Formula; Symmetry; Case; Theory; Median mean free path of heat-carrying phonons [nm]; Median group speed of heat-conducting phonon modes [km s⁻¹]; Median heat-carrier lifetime [ps]
monoclinic Ba₃CaO₆Sr₂; C2/m, #12; 300 K; r²SCAN; 14; 2.4; 5.3
trigonal bismuth triiodide (BiI₃); P-31m, #162; 300 K; r²SCAN+rVV10; 10; 0.94; 9.6